Computed values

Formula & System & Method & Remark & Result \\
\hline
O_i defect in amorphous In-Zn oxide, cation ratio In:Zn = 1:5 & at the position where it settles into a peroxide moiety at charge 0, one O threefold coordinated by Zn at 1.99, 2.01 and 2.30 Å, the other twofold at 1.96 and 2.05 Å & r²SCAN & a learned potential made the glass; not checked against measurements, and a related check on crystals missed; a single hole may be bound too weakly; one site in one model & E$_c$ − ε(0/1-) 0.09 eV; ε(0/1-) − E$_v$ 0.76 eV \\
O interstitial defect in a low-density amorphous InGaZnO$_4$ network (5.53 g cm⁻³) & at a site where it rests at charge 0 as a peroxide ion, with O bonded to Zn at 2.06 Å, Ga at 2.23 Å, In at 2.43 Å, and O bonded to Zn at 2.03 Å, In at 2.19 Å & r²SCAN & a learned potential made the glass; not checked against measurements, and a related check on crystals missed; the RPA puts such levels lower in energy; one site in one model & E$_c$ − ε(0/2-) 0.74 eV \\